Calculated properties

formula	case	method	remark	result
non-crystalline In–Ga–Zn oxide with [In]:[Ga]:[Zn] = 1:1:2	Zn atom (bonded to 3 O; 3.46 Å from the defect) at an O vacancy holding one H (charge +1; as H on metal; the missing O was bonded to 1 In, 1 Ga and 2 Zn; nearest metals In at 2.0 Å, Zn at 2.3 Å, Zn at 2.4 Å, Ga at 2.7 Å and Zn at 3.5 Å)	LAK on r2SCAN geometries	such values missed their lab check; a learned potential made the glass; includes a lasting rearrangement of the glass	⁶⁷Zn NQCC (C_Q) 50.6 MHz
amorphous In-Ga-Zn oxide (In:Ga:Zn = 1:1:4)	Zn atom (bonded to 4 O; 3.49 Å from the defect) at an O vacancy (charge +2; the missing O was bonded to 2 Ga and 1 Zn; nearest metals Zn at 2.6 Å, Ga at 3.0 Å, Zn at 3.1 Å, Ga at 3.1 Å and In at 3.1 Å)	HSE06 on r2SCAN geometries	such values missed their lab check; a learned potential made the glass; includes a lasting rearrangement of the glass	⁶⁷Zn NQCC (C_Q) 25.9 MHz
amorphous In-Zn oxide (In:Zn = 1:2)	Zn atom (bonded to 4 O; 3.77 Å from the defect) at interstitial H (charge -1; as H on metal; nearest metals Zn at 1.6 Å, In at 2.3 Å, In at 2.5 Å, Zn at 2.8 Å and In at 3.1 Å)	LAK on r2SCAN geometries	such values missed their lab check; a learned potential made the glass; the structure isn't a minimum in HSE06; usually not the lowest form at this charge; includes a lasting rearrangement of the glass	⁶⁷Zn NQCC (C_Q) -14.2 MHz
non-crystalline In–Ga–Zn oxide with [In]:[Ga]:[Zn] = 2:1:3	Zn atom (bonded to 4 O; 3.64 Å from the defect) at an O vacancy (charge +2; the missing O was bonded to 1 In and 2 Zn; nearest metals Zn at 2.2 Å, Zn at 2.3 Å, In at 2.4 Å, Zn at 3.1 Å and In at 3.1 Å)	r2SCAN meta-GGA	such values missed their lab check; a learned potential made the glass	⁶⁷Zn NQCC (C_Q) 20.0 MHz; asymmetry parameter η of the electric field gradient tensor 0.81